{"formula": "Hg2TlCsSe4", "sg": "I222, no. 23", "xc": "r2SCAN+rVV10", "formation energy [eV per atom]": -0.53}